Calculated properties

Task: estimate the harmonic transition-state theory on RPBE//rev-vdW-DF2 result for the ALD surface step Ir(CH2CHCH2)(CO)3* + O* → Ir(CH2CHCH)(CO)3* + OH* on Ir(211) with 7.7 nm⁻² of preadsorbed O (lateral cell area: 1.82 nm²) (remark: an adsorbed state may be short-lived; it may split as it lands; only an estimate, as no saddle converged; may be too fast, as any rise to the separated fragments isn't counted).
Answer: log10(k_f/s⁻¹) at 200 °C, per site at unit coverages 0.5, log10(k_f/s⁻¹) at 300 °C, per site at unit coverages 2.7 and log10(k_f/s⁻¹) at 400 °C, per site at unit coverages 4.2

Q: What does harmonic transition-state theory on rev-vdW-DF2 give for the reaction BH2OC(CF3)(CHC(CF3)(O))* → hfac* + BH2* on Rh(100) (hfac: hexafluoroacetylacetonate) (remark: this method missed its lab check on barriers; a lower, chelated state may have been missed)?
A: The lg(k_fwd/s⁻¹) at 200 °C is 6.7, the lg(k_fwd/s⁻¹) at 300 °C is 7.8 and the lg(k_fwd/s⁻¹) at 400 °C is 8.5.